Formula	System	Method	Result
pre-reaction complex of the gas-phase protolysis TiI4 + N2H4 → Ti(NH2NH)I3 + HI	spin multiplicity 1	ωB97X-D3(BJ)	r_Ti–I (bond cleaved in the reaction) 2.67 angstrom; Mayer bond order of the Ti–I bond broken in the reaction 1.00; r_H–N (bond cleaved in the reaction) 1.01 angstrom; Mayer bond order of the H–N bond broken in the reaction 0.93; Ti–N distance (bond formed in the reaction) 2.18 angstrom; Mayer bond order for the titanium–nitrogen bond established in the course of the reaction 0.89
TS for gas-phase protolytic ligand exchange between TiI4 and (CH3)3CNH2 forming Ti((CH3)3CNH)I3 with release of HI	along the singlet reaction coordinate	ωB97X-D3(BJ)	bond-breaking Ti···I distance 3.86 angstrom; MBO of the breaking Ti–I bond 0.16; bond-breaking H···N distance 1.38 angstrom; MBO of the breaking H–N bond 0.27; forming Ti–N bond length 1.93 angstrom; Mayer bond order of the forming Ti-N bond 0.96